First-principles data

Formula, Symmetry, Case, Functional, Remark, Result
tetragonal Au6In, P4/mmm, "cadmium replacing indium, 1 in 4", MS0, "doubtful: the k-mesh, or the interpolation on it, may be too coarse", electronic DOS in a window of about ±0.4 eV centered on the Fermi energy 0.313 states/eV per atom
tetragonal Ni7As2Te, I4/mmm, "zinc replacing nickel (12-fold site), 14.3% Zn", r²SCAN+SOC, -, electronic DOS in a window of about ±0.4 eV centered on the Fermi energy 0.693 states/eV per atom
NiCl2, P63mc, -, r²SCAN+rVV10+SOC, doubtful, average electron effective mass 1.44 m_0
hexagonal GaTe, P6_3/mmc, "tin replacing tellurium, 1 in 16", r²SCAN+D3(BJ), -, unit-cell edge length a 4.106 Å; c-axis lattice parameter 16.64 Å; average bond length at the dopant site (3 nearest neighbors) 2.546 Å; relative change in mean atomic volume -0.342 %
BaPt4Si4, I4/m, "(100) surface, 12.7 Å film", r²SCAN+SOC, -, E_vac − E_F 4.2 eV
tetragonal HgZnSn2Sb4, I-4, "aluminum replacing tin (site 2 of 2), 1 in 8", DFT-HSE06, -, computed electronic gap between occupied and empty levels 0.000 eV
tetragonal BaZnAl3, I4mm, -, r²SCAN+SOC, -, electronic DOS in a window of about ±0.4 eV centered on the Fermi energy 0.316 states/eV per atom
orthorhombic FePtCu, Imm2, -, MACE-MPA-0 (machine-learned potential), -, E_form -0.1 eV/atom